Computed values

Crystal, System, Theory, Remark, Mole fraction (at the temperature where the vapor pressure is 1 Torr)
gaseous ZrC10H27N3Si in the saturated vapor over solid Zr2(C6H15NSi)2(NMe2)4 (C6H15NSi has SMILES CC[Si]([N-2])(CC)CC), "molecular crystal, SG P21/c, 2 f.u./primitive cell, hypothetical packing modeled on the Ti analog", rev-vdW-DF2, "this method missed its lab check on differences between like compounds; melting and decomposition are ignored; this method overstates metal-organics' vapor pressures, on average over tenfold; this functional's sublimation energies depend on the pseudopotentials", 8.2e-19
gaseous Mo2Cl10 in the saturated vapor over solid Mo2Cl10, "molecular crystal in the P21/c structure, primitive cell of 4 formula units", PBE0-D4//rev-vdW-DF2, the same calculation in rev-vdW-DF2 missed its lab check on differences between like compounds; melting and decomposition are ignored; the crystal's vibrations may need more k-points; the crystal's electronic state is unsure, 2.2e-05
gaseous Mg2(C8H11N2)2(tBu)2 in the saturated vapor over solid Mg2(C8H11N2)2(tBu)2 (C8H11N2 has SMILES CC(C)N=Cc1ccc[n-]1), "molecular crystal, sp. gr. P-1, Z(primitive) = 1", rev-vdW-DF2, "this method missed its lab check on differences between like compounds; melting and decomposition are ignored; this method overstates metal-organics' vapor pressures, on average over tenfold; this functional's sublimation energies depend on the pseudopotentials", 0.089
gaseous BeCl2 in the saturated vapor over solid BeCl2, framework-type crystal in I41/acd with 16 f.u./primitive cell, r2SCAN-D4//rev-vdW-DF2, the same calculation in rev-vdW-DF2 missed its lab check on differences between like compounds; melting and decomposition are ignored, 0.59
gaseous Hf2(thd)2(OiPr)6 in the saturated vapor over solid Hf2(thd)2(OiPr)6, "molecular crystal, space group P-1, Z = 1 per primitive cell, ordered model of a disordered crystal", r2SCAN+rVV10//rev-vdW-DF2, the same calculation in rev-vdW-DF2 missed its lab check on differences between like compounds; melting and decomposition are ignored; a very soft mode may overstate the entropy and pressure, 0.61
gaseous GaC9H23N2O in the saturated vapor over solid Ga2(C7H17N2O)2(Me)4 (C7H17N2O has SMILES CN(C)CC([O-])CN(C)C), "P-1 molecular solid, Z(prim) = 1, packing assumed isostructural with the In analogue (hypothetical), ordered approximant of a disordered structure", PBE0-D4//rev-vdW-DF2, "the same calculation in rev-vdW-DF2 missed its lab check on differences between like compounds; melting and decomposition are ignored; this method overstates metal-organics' vapor pressures, on average over tenfold", 0.93
gaseous Hf2(C8H14NO2)2(OiPr)6 in the saturated vapor over solid Hf2(C8H14NO2)2(OiPr)6 (C8H14NO2 has SMILES COCCN=C(C)C=C(C)[O-]), "molecular crystal, P-1, Z = 1 per primitive cell, hypothetical packing taken from the Zr analogue", rev-vdW-DF2, "this method missed its lab check on differences between like compounds; melting and decomposition are ignored; this method overstates metal-organics' vapor pressures, on average over tenfold; this functional's sublimation energies depend on the pseudopotentials", 0.0059
gaseous Ce2(OtBu)8 in the saturated vapor over solid Ce2(OtBu)8, "molecular crystal, space group P21/c, 2 formula units per primitive cell", PBE0-D4//rev-vdW-DF2, "the same calculation in rev-vdW-DF2 missed its lab check on differences between like compounds; melting and decomposition are ignored; this method overstates metal-organics' vapor pressures, on average over tenfold; a very soft mode may overstate the entropy and pressure", 0.00039